Hf3Ru4Zn (space group P4/mmm, No. 123) was studied in DFT (r2SCAN), where its average interband contribution to Im(ε) in the 800–2500 nm range equals 15. Within DFT (r2SCAN), MgTaZn2 (space group P4/mmm, No. 123) is found to have an average interband contribution to Im(ε) in the 800–2500 nm range of 34. Within DFT (r2SCAN), Nb5Al3 (space group I4/mcm) is found to have an average interband contribution to Im(ε) in the 800–2500 nm range of 43. Sc2TiSnN (space group P4/mmm, No. 123) was studied in DFT (r2SCAN), where its average interband contribution to Im(ε) in the 800–2500 nm range equals 29. Within DFT (r2SCAN), LaFeAl9 (space group P63/mmc, No. 194) is found to have an average interband contribution to Im(ε) in the 800–2500 nm range of 58. TaRhB2 (space group Pnma, No. 62) was studied in DFT (r2SCAN), where its average interband contribution to Im(ε) in the 800–2500 nm range equals 44. Au6ZnGe2 (space group C2/m, No. 12) was studied in DFT (r2SCAN), where its average interband contribution to Im(ε) in the 800–2500 nm range equals 50. V4Ni5Rh4 (space group I4/m, No. 87) was studied in DFT (r2SCAN), where its average interband contribution to Im(ε) in the 800–2500 nm range equals 61. Within DFT (r2SCAN), Cu5Au7Sn (space group Imm2) is found to have an average interband contribution to Im(ε) in the 800–2500 nm range of 57. AgGa2Al5 (space group I4/mmm, No. 139) was studied in DFT (r2SCAN), where its average interband contribution to Im(ε) in the 800–2500 nm range equals 103. Within DFT (r2SCAN), Pt6AgZn (space group P4/mmm, No. 123) is found to have an average interband contribution to Im(ε) in the 800–2500 nm range of 54. Within DFT (r2SCAN), Sc6BiSb3As2 (space group C2/m, No. 12) is found to have an average interband contribution to Im(ε) in the 800–2500 nm range of 12. Within DFT (r2SCAN), MgGa8 (space group I4/mmm) is found to have an average interband contribution to Im(ε) in the 800–2500 nm range of 124. Y2MgPt3Si4 (space group P-4m2, No. 115) was studied in DFT (r2SCAN), where its average interband contribution to Im(ε) in the 800–2500 nm range equals 25. Within DFT (r2SCAN), BaCaCuGe2Si (space group Fmmm, No. 69) is found to have an average interband contribution to Im(ε) in the 800–2500 nm range of 14. Within DFT (r2SCAN), MoRhPt (space group I4mm) is found to have an average interband contribution to Im(ε) in the 800–2500 nm range of 69.